Compound  System  Functional  Remark  Result
pristine Ru(0001)  reaction [C4H7O]* + Hf(OtBu)4 → OtBu* + [C4H7O]Hf(OtBu)3* (Hf(OtBu)4 = tetrakis(tert-butoxo)hafnium) at a full inhibitor layer of butanal (bound by butanal → C4H7O* + ½ H2; 3.8 per nm²), less one molecule per cell,, surface cell area 1.57 nm²  r2SCAN+rVV10  -  q_B(reacting Ru, TS) from Bader charge analysis 0.14 e; q_B(reacting Hf, TS) from Bader charge analysis 2.65 e
pristine Pt(111)  reaction Ru(dmbd)(CO)3 → Ru(dmbd)(CO)2* + CO* (Ru(dmbd)(CO)3 = tricarbonyl(2,3-dimethylbutadiene)ruthenium), surface cell area 1.07 nm²  r2SCAN+rVV10  its electronic state is in doubt  q_B(reacting Ru, TS) from Bader charge analysis 0.76 e; q_B(reacting C, TS) from Bader charge analysis 1.04 e
pristine Cu(111)  reaction RuO4 → RuO3* + O* at a full inhibitor layer of 3-hexyne (bound by hexyne → C6H9* + ½ H2; 2.7 per nm²), surface cell area 1.48 nm²  r2SCAN+rVV10  the inhibitors move aside, over an unknown barrier  q_B(reacting Ru, TS) from Bader charge analysis 1.45 e; q_B(reacting O, TS) from Bader charge analysis -1.06 e
TiN(111), with a full layer of O in the places of the next N, and H on one O in three, carrying the product of O-H* + RuCp2 → O-Ru(C5H5)* + CpH  reaction Ru(C5H5)* + H2 → RuH* + CpH, surface cell area 0.93 nm²  r2SCAN+rVV10  an unconfirmed saddle; its electronic state is in doubt; the saddle covers only an earlier part of the step  q_B(reacting Ru, TS) from Bader charge analysis 0.82 e